First-principles data

Sn on Ga's site next to interstitial H in zinc-blende GaAs (F-43m) (charge +1, spin 1/2, about C3v symmetry) was studied in DD-PBE0 on HSE06 geometries (remark: this charge is never the stable one), where its N↑ − N↓ summed over all As atoms equals 0.44 electrons, its N↑ − N↓ summed over all Ga atoms equals 0.15 electrons, its N↑ − N↓ summed over all H atoms equals 0.12 electrons and its N↑ − N↓ summed over all Sn atoms equals 0.29 electrons.